Calculated properties

With r²SCAN, we obtain for Ni migration by the vacancy mechanism in ScAl (Pm-3m) (on Al's site, paired with a vacancy of Al) (remark: not checked against measurements; the whole cell distorts, so it may depend on the cell's size; activation energies built on it missed their lab check) a barrier to long-range 3D migration of 2.39 eV and an E_saddle,max (solute hops) − E_min (solute–vacancy pair) of 2.39 eV. Calculations on Ga diffusion by exchange with a vacancy in V2N (P-31m, No. 162) (replacing vanadium, with a vanadium-site vacancy as its partner) with optB86b-vdW on r²SCAN geometries (remark: not checked against measurements; activation energies built on it missed their lab check) yield a barrier to migration parallel to the (001) plane of 2.83 eV, an upper bound on the migration barrier for three-dimensional diffusion of 2.92 eV and an E_saddle,max (solute hops) − E_min (solute–vacancy pair) of 0.61 eV. With RPBE on r²SCAN geometries, we obtain for Zr diffusion by exchange with a vacancy in HfC (Fm-3m, No. 225) (replacing hafnium, with a hafnium-site vacancy as its partner) (remark: not checked against measurements; a lower path may be missing; activation energies built on it missed their lab check) a barrier to long-range 3D migration of 4.72 eV and an E_saddle,max (solute hops) − E_min (solute–vacancy pair) of 4.42 eV. With optB86b-vdW on r²SCAN geometries, we obtain for interstitial Cr diffusion in V2AlC (P63/mmc, No. 194) (remark: not checked against measurements) a barrier to migration parallel to the (001) plane of 0.46 eV, an upper bound on the migration barrier for three-dimensional diffusion of 4.33 eV and a dissolution energy of Cr at the rate-limiting saddle point (reference: bulk chromium) of 4.31 eV. Calculations on interstitial Cr diffusion in ZrB2 (P6/mmm, No. 191) with RPBE on r²SCAN geometries (remark: not checked against measurements) yield a barrier to long-range 3D migration of 1.36 eV, an E_int − E_min, with E_int for the true interstitial and E_min for the lowest-energy form, on a host site of 0.41 eV and a direct interstitial hopping barrier (no intermediate substitutional configuration) of 0.96 eV. With HSE, we obtain for diffusion of the O self-interstitial along the (01-12) twin boundary in corundum Al2O3 (charge state of the defect: -2) (remark: the same calculation in r2SCAN missed its lab check; no finite-size charge correction) an Em along [2-1-10] of 1.06 eV, an Em along [01-1-1] of 0.47 eV and a minimum migration barrier over directions, relative to the bulk value of -0.04 eV. Calculations on Ir diffusion by exchange with a vacancy in Ru2Al3 (I4/mmm, No. 139) (replacing ruthenium, with a ruthenium-site vacancy as its partner) with r²SCAN (remark: not checked against measurements; activation energies built on it missed their lab check) yield a barrier to migration parallel to the (001) plane of 3.55 eV, an upper bound on the migration barrier for three-dimensional diffusion of 6.91 eV and an E_saddle,max (solute hops) − E_min (solute–vacancy pair) of 3.55 eV. Calculations on Sn diffusion by exchange with a vacancy in OsAl (Pm-3m, No. 221) (replacing osmium, with an osmium-site vacancy as its partner) with optB86b-vdW on r²SCAN geometries (remark: not checked against measurements; an upper bound; activation energies built on it missed their lab check) yield a barrier to long-range 3D migration of 2.99 eV and an E_saddle,max (solute hops) − E_min (solute–vacancy pair) of 1.50 eV. With PBEsol on r²SCAN geometries, we obtain for Fe migration by the vacancy mechanism in ZrSi2 (Cmcm) (on Zr's site, paired with a vacancy of Zr, axes c < a < b) (remark: not checked against measurements; activation energies built on it missed their lab check) an Em along [100] of 3.69 eV, an upper-bound migration barrier for diffusion in the (010) plane of 3.83 eV, an upper bound on the migration barrier for three-dimensional diffusion of 5.21 eV and an E_saddle,max (solute hops) − E_min (solute–vacancy pair) of 2.63 eV. With RPBE, we obtain for the Si vacancy (V_Si) in WSi2 (I4/mmm, No. 139) (remark: the same calculation in r2SCAN missed its lab check on diffusion in compounds) an Em in the basal plane of 0.62 eV and a c-axis migration barrier of 1.12 eV. Calculations on interstitial Li diffusion in Mo2C (Pbcn, No. 60) (cell edges ordered a < c < b) with r²SCAN (remark: not checked against measurements) yield a barrier to long-range 3D migration of 1.47 eV and a dissolution energy of Li at the rate-limiting saddle point (reference: bulk lithium) of 4.41 eV. With GGA-PBEsol, we obtain for diffusion of the pair of substitutional S and a vacancy on Rh sites along the Σ3 (112)[1-10] symmetric tilt grain boundary in CsCl-type RhAl (remark: not checked against measurements) an Em along [1-10] of 3.75 eV.